DD-PBE0 on HSE06 geometries run on hexagonal lanthana (P-3m1), F dopant on an O site neighboring a N dopant on an O site, charge -1, spin 1/2, on the O site with 6 La at a mean 2.73 Å and the O site with 4 La at a mean 2.39 Å, about Cs symmetry, nucleus: O with 4 La at 2.32 to 2.46 Å, 2.46 Å from the atom with the most spin, mean of 2 alike (remark: this charge is never the stable one; the defect's images may have set the spin's place) finished: ¹⁷O Fermi contact term = -2.40 MHz, ¹⁷O dipolar hyperfine coupling T (A∥ = a_iso + 2T) = -3.49 MHz, net unpaired spin inside the atomic Voronoi polyhedron = 0.063 electrons